Formula; Symmetry; Case; Functional; Result
MoRh3Ga2 intermetallic; P4/mmm; -; HSE06; calculated band gap 0.0 eV
MgCN2; P63/mmc; +2.25% shear strain between [1-100] and [0001]; HSE06; calculated smallest direct gap 5.422 eV